r2SCAN-D4/SMD//B3LYP-D4 run on Si–Si bond rupture in aqueous medium with F⁻ as the etching species (silicon represented by the cluster Si(OH)3–SiH3), 6 added explicit waters, c(etchant) = 1 mol/L, along the associative path (remark: this method missed its lab check) finished: relative free energy of the product complex (PC) at 25 °C, with the sum of the isolated reactants set to zero = -98.4 kJ mol⁻¹
ωB97M-V/C-PCM//B3LYP-D4 run on reaction of HF2⁻ with the SiGe oxide model cluster GeF3-OSiH3 in water that breaks the Ge–O bond, 3 added explicit waters, c(etchant) = 1 mol/L, along the associative path (remark: this method missed its lab check) finished: relative free energy of the product complex (PC) at 25 °C, with the sum of the isolated reactants set to zero = -94.4 kJ mol⁻¹